Formula, Method, Remark, Result
amorphous In58Sn26Ga16 oxide, r2SCAN+rVV10, a learned potential made the glass, gravimetric density 6.611 g/cc; modulus of elasticity in tension 112 GPa; average cation CN 5.55; mean bond distance 2.097 Å; formation energy per atom -1.80 eV per atom
amorphous Nb54Ti30Si16 oxide, r2SCAN with HSE06's shift, a learned potential made the glass, theoretical Tauc band gap 4.25 eV; index of refraction (n) for 633 nm light 2.090
(In2O3)0.227(SiO2)0.319(SnO2)0.245(ZnO)0.209 glass, r2SCAN with HSE06's shift, a learned potential made the glass, index of refraction (n) for 633 nm light 1.911
(Al2O3)0.368(HfO2)0.529(Ta2O5)0.103 glass, r2SCAN, a learned potential made the glass, εs 13.3
Ge11Si5Te63Se21 glass, r2SCAN with HSE06's shift, a learned potential made the glass, index of refraction (n) for 1550 nm light 3.947
(SiO2)0.8(BaO)0.2 glass, r2SCAN with HSE06's shift, a learned potential made the glass, theoretical Tauc band gap 6.37 eV; index of refraction (n) for 633 nm light 1.545
(Al2O3)0.523(La2O3)0.346(ZrO2)0.131 glass, r2SCAN with HSE06's shift, a learned potential made the glass, theoretical Tauc band gap 5.65 eV; index of refraction (n) for 633 nm light 1.867
(TiO2)0.22(TeO2)0.78 glass, r2SCAN with HSE06's shift, a learned potential made the glass, theoretical Tauc band gap 3.42 eV; index of refraction (n) for 633 nm light 2.253
Si0.59Al0.27B0.14O1.664N0.088 glass, r2SCAN+rVV10, a learned potential made the glass, gravimetric density 2.326 g/cc; modulus of elasticity in tension 74.9 GPa; average cation CN 3.91; mean bond distance 1.641 Å; formation energy per atom -2.82 eV per atom
(In2O3)0.333(HfO2)0.36(SiO2)0.227(GeO2)0.08 glass, r2SCAN, a learned potential made the glass, εs 14.0
amorphous Ta75Ga19Al6 oxide, r2SCAN with HSE06's shift, a learned potential made the glass, theoretical Tauc band gap 4.72 eV; index of refraction (n) for 633 nm light 1.988
amorphous Sn40Zn40Ge20 oxide, r2SCAN with HSE06's shift, a learned potential made the glass, index of refraction (n) for 633 nm light 1.983
amorphous zinc germanium aluminum oxide (Zn0.57Ge0.26Al0.17O1.345), r2SCAN with HSE06's shift, a learned potential made the glass, index of refraction (n) for 633 nm light 1.853
Si52C38O10 glass (2.305 g/cm3), r2SCAN+rVV10, a learned potential made the glass, modulus of elasticity in tension 151 GPa; mean bond distance 1.937 Å; formation energy per atom -0.142 eV per atom; P -8.6 GPa
Ge49Te24S27 glass, r2SCAN+rVV10, a learned potential made the glass, gravimetric density 4.596 g/cc; modulus of elasticity in tension 30.0 GPa; mean coordination number ⟨r⟩ 2.98; mean bond distance 2.523 Å; formation energy per atom -0.0544 eV per atom
(In2O3)0.575(SiO2)0.22(WO3)0.205 glass, r2SCAN with HSE06's shift, a learned potential made the glass, theoretical Tauc band gap 3.37 eV; index of refraction (n) for 633 nm light 2.020